1. Cd₄Li₅ [P3̄m1]: MACE-MPA-0 (machine-learned potential) formation energy -0.25 eV/atom
2. Ba₂PdSr₃ [Immm]: r2SCAN+SOC formation energy -0.23 eV/atom
3. AlGa₆N₇ [I4̄m2]: r2SCAN meta-GGA formation energy -0.78 eV/atom
4. As₂B₂GaN [P3m1]: r2SCAN meta-GGA formation energy -0.27 eV/atom
5. Al₂As₂GaInSb₂ [P2]: MACE-MPA-0 (machine-learned potential) formation energy -0.24 eV/atom
6. AlIrPtSc [F4̄3m]: DFT (PBEsol) formation energy -1.00 eV/atom
7. C₂N₄NbTa₅ [Amm2]: SCAN+rVV10 (remark: doubtful: it includes the strain energy of another functional's geometry) formation energy -1.02 eV/atom
8. BaCu₂Se₂SiTe₂ [C2]: HSE06 hybrid DFT formation energy -0.77 eV/atom